Computed values

* Na₂InGaS₄ in I4̄, tetragonal: PBEsol mean clamped-ion dielectric constant 4.670, directionally averaged long-wavelength refractive index 2.161, birefringence n_∥ − n_⊥ relative to the optic axis 0.014
* Rb₂MgFeH₆ in P3̄m1, trigonal: SG4 mean clamped-ion dielectric constant 3.527, directionally averaged long-wavelength refractive index 1.878